{"formula": "Na2BiSbSe4", "sg": "P2/m", "xc": "DFT (r2SCAN)", "shear modulus [GPa]": 24, "Young's modulus (Y) [GPa]": 60}
{"formula": "YCo", "sg": "P6_3/mmc, #194", "xc": "DFT (r2SCAN)", "bulk elastic modulus [GPa]": 60}